PBEsol gives cubic NiMoTi2 [Fm-3m] a B_0 of 183 GPa.

r2SCAN predicts that orthorhombic ZnMg3O4 [Pmmm] (-2.4% biaxial strain in the (001) plane) has a ΔE vs. the undeformed cell of 14.06 meV per atom and an average in-plane stress (σ_xx + σ_yy)/2 (tensile > 0) of -10.06 GPa.

HISS predicts that SrHfPd2 [P4/mmm] has a computed bandgap of 0.00 eV.

r2SCAN gives Ca2SiO4 [Fddd] a static dielectric constant κ of 8.4.